Simulation summary

| Formula | Space group | Case | Theory | Remark | Result | measured |
|---|---|---|---|---|---|---|
| YRe2Ga2C | P4/mmm | on the lattice of YMn2Ga2C | PBEsol+SOC | - | density of states within about 0.2 eV of the Fermi energy 0.446 states/eV per atom | - |
| tetragonal ordered Ba₀.₅Ca₀.₅F₂ | I4₁/amd, tetragonal | - | DFT (LDA) | doubtful | hole effective mass mh* harmonically averaged over directions 2.815 mₑ | - |
| tetragonal Sc₂ZrZn₃ intermetallic | P4/mmm, tetragonal | - | MACE-MPA-0 (machine-learned potential) | without LO-TO splitting | ω_max(Γ) 191 cm-1 | - |
| tetragonal ordered Hg₀.₂Zn₀.₈Te | I4̄m2, tetragonal | at 4 GPa | SevenNet-0 (machine-learned potential) | - | average volume per atom 28.5 Å³ per atom | - |
| tetragonal ordered LiIn₀.₅Al₀.₅Se₂ | I4̄2m, tetragonal | - | DFT-HSE06 | - | formation energy from the elements -1.12 eV per atom | - |
| Cu2InAlSeS3 | P1 | - | DFT-r2SCAN | - | me* 0.17 mₑ | - |
| tetragonal CoCu₂SiSe₄ | I4̄2m, tetragonal | - | DFT-HSE06 | not the ground state | formation energy from the elements -0.53 eV per atom | - |
| tetragonal BeZn₄S₅ (beryllium zinc sulfide) | I4̄m2, tetragonal | +1.2% biaxial strain in the (001) plane | PET-OMAD-S+D3(BJ) (machine-learned potential) | - | lowest zone-center optical phonon frequency (negative if imaginary) 71.25 cm-1 | - |
| CuAl2PSe2 | I-4m2 | - | DFT-r2SCAN | - | hole effective mass mh* harmonically averaged over directions 0.548 mₑ | - |
| cubic ScPtBi intermetallic | F4̄3m, cubic | - | PET-OMAD-S (machine-learned potential) | - | average volume per atom 22.3 Å³ per atom | - |
| triclinic ZnYScSSe₃ | P1, triclinic | on the lattice of ZnScInSSe3 | DFT (LDA) | - | calculated band gap 1.66 eV | - |
| cubic La₂AgSi (lanthanum silver silicide) | Fm3̄m, cubic | - | r2SCAN+D3(BJ) | - | density of states within about 0.2 eV of the Fermi energy 0.917 states/eV per atom; mean magnitude of the group velocity on the Fermi surface 2.535 10⁵ m/s | - |
| orthorhombic ScInS₃ (scandium indium sulfide) | Cmc2₁, orthorhombic | - | rVV10 | - | average volume per atom 23.8 Å³ per atom | - |
| rhombohedral PbB₂HfS₆ | R3̄, rhombohedral | - | DFT-PBEsol | - | bulk modulus B0 59 GPa | - |
| hexagonal Ti₄AuSiC₂ | P6̄m2, hexagonal | - | DFT-r2SCAN | - | average volume per atom 13.4 Å³ per atom | - |
| trigonal AgInRuH₆ (silver indium ruthenium hydride) | P312, trigonal | on the lattice of KInRuH6 | DFT-r2SCAN | doubtful: this method may have relaxed the cell to another structure than the given one | lowest zone-center optical phonon frequency (negative if imaginary) -94.51 cm-1 | - |
| tetragonal ordered Cs₀.₅Na₀.₅MgAs₀.₇₅P₀.₂₅ | I4mm, tetragonal | at 2 GPa | DFT-r2SCAN | - | low-frequency dielectric constant 11.7 | - |
| monoclinic Ta₃WAs₄ (tantalum tungsten arsenide) | C2, monoclinic | - | DFT-r2SCAN | - | average volume per atom 17.0 Å³ per atom | - |
| triclinic ordered Zn₀.₅Cd₀.₅GeP₁.₅As₀.₅ | P1, triclinic | - | DFT-r2SCAN | doubtful | me* 0.10 mₑ | - |
| rhombohedral Sr₃Ca₃GeS₈ | R3̄m, rhombohedral | - | DFT-PBEsol | - | lowest zone-center optical phonon frequency (negative if imaginary) 71.32 cm-1 | - |
| monoclinic InTaSe₄ (indium tantalum selenide) | P2/c, monoclinic | +2% uniaxial strain along [100] | HISS+SOC | - | calculated band gap 0.44 eV | - |
| rhombohedral AuRhS₂ (gold rhodium sulfide) | R3̄m, rhombohedral | - | CAM-B3LYP | - | calculated Eg^dir 5.069 eV | - |
| Pt3Ag5 | R-3m | - | PET-OMAD-S (machine-learned potential) | - | isotropic shear modulus μ (Hill approximation) 52.85 GPa; Young's modulus (Voigt–Reuss–Hill average) 143.3 GPa; single-crystal elastic constant C11 272.7 GPa; single-crystal elastic constant C12 131.5 GPa; single-crystal elastic constant C13 109.0 GPa; single-crystal elastic constant C33 249.6 GPa | - |
| w-BN | P6₃mc, hexagonal | +3.38% shear strain between [1-100] and [11-20] | r2SCAN+D4 | - | lowest zone-center optical phonon frequency (negative if imaginary) 486.3 cm-1; ε∞ (isotropic average) 4.460; n_avg (long-wavelength limit, mean over directions) 2.112 | unstrained BN (cubic): electronic permittivity 4.5 (polycrystal, 298 K, hot-pressed compact of crystallites, infrared reflectivity oscillator analysis); unstrained BN (cubic, F-43m): refractive index 2.12 |